When C2/m indium germanate (111)/P4_2/mmc platinum(II) sulfide (110) is calculated with r2SCAN+rVV10 with HSE06 band edges, the valence offset (film less substrate) is -2.65 eV and the conduction offset (film less substrate) is -0.33 eV.
When Fm-3m magnesium germanide (111)/I-42d CuPN2(100) is calculated with r2SCAN+rVV10 with HSE06 band edges, the valence offset (film less substrate) is 1.17 eV and the conduction offset (film less substrate) is -1.70 eV.
When I-42d zinc silicon arsenide (101)/Ima2 Sr2In2O5(100) is calculated with r2SCAN+rVV10 with HSE06 band edges, the valence offset (film less substrate) is 0.46 eV and the conduction offset (film less substrate) is -0.14 eV.
We ran r2SCAN+rVV10 with HSE06 band edges on Fm-3m cesium tellurium bromide (100)/Cmc2_1 strontium bismuth tantalate (100) and found that its valence offset (film less substrate) is 1.40 eV and its conduction offset (film less substrate) is 0.10 eV.
When P6_3/mmc indium monoselenide (0001)/P-3m1 BaMg2P2(0001) is calculated with r2SCAN+rVV10 with HSE06 band edges, the valence offset (film less substrate) is -1.06 eV and the conduction offset (film less substrate) is -1.69 eV.
When F-43m CuI(110) on Pa-3 MgTe2(110) is calculated with r2SCAN+rVV10 with HSE06 band edges, the valence offset (film less substrate) is 0.33 eV and the conduction offset (film less substrate) is 1.14 eV.
We ran r2SCAN+rVV10 with HSE06 band edges on P4/nmm bismuth oxychloride (001)/F-43m NbRuSb(100) and found that its valence offset (film less substrate) is -3.01 eV.
When F-43m cadmium sulfide (110)/I-42d cadmium germanium arsenide (110) is calculated with r2SCAN+rVV10 with HSE06 band edges (remark: not checked against measurements), the valence offset (film less substrate) is -1.39 eV and the conduction offset (film less substrate) is 0.26 eV.
When P-4m2 InGaAs2(112) [zincblende (110)]/P-4m2 InGaP2(112) [zincblende (110)], lattice match 2 is calculated with r2SCAN+rVV10 with dielectric-dependent hybrid r2SCAN band edges (remark: not checked against measurements), the valence offset (film less substrate) is 0.50 eV and the conduction offset (film less substrate) is -0.81 eV.
When I-42d CuInTe2(110) on I-42d AgGaTe2(110) is calculated with r2SCAN+rVV10 with dielectric-dependent hybrid r2SCAN band edges (remark: not checked against measurements), the valence offset (film less substrate) is 0.26 eV and the conduction offset (film less substrate) is -0.12 eV.
When P63mc AlN(10-10) on P21/c Ba2TiO4(010) is calculated with r2SCAN+rVV10 with HSE06 band edges, the valence offset (film less substrate) is -0.24 eV and the conduction offset (film less substrate) is -0.36 eV.
We ran r2SCAN+rVV10 with HSE06 band edges on F-43m LiAlGe(110) on P42/mnm RuIn3(101) and found that its valence offset (film less substrate) is 0.40 eV and its conduction offset (film less substrate) is 0.16 eV.
When P-4m2 InGaSb2(112) [zincblende (110)]/R-3m thallium(I) oxide (0001) is calculated with r2SCAN+rVV10 with HSE06 band edges, the valence offset (film less substrate) is 0.79 eV and the conduction offset (film less substrate) is -0.06 eV.
We ran r2SCAN+rVV10 with HSE06 band edges on C2/c Y2MoO6(010)/P6_3mc beryllium oxide (10-10) and found that its valence offset (film less substrate) is 0.07 eV and its conduction offset (film less substrate) is -6.20 eV.
When Pna2_1 bismuth indate (010)/Pm-3m potassium manganese fluoride (110) is calculated with r2SCAN+rVV10 with HSE06 band edges, the valence offset (film less substrate) is -0.26 eV.
When P-3m1 samarium oxysulfide (0001)/Pnma strontium zinc oxide (001) is calculated with r2SCAN+rVV10 with HSE06 band edges (remark: 4f levels left out), the valence offset (film less substrate) is 0.40 eV and the conduction offset (film less substrate) is 0.48 eV.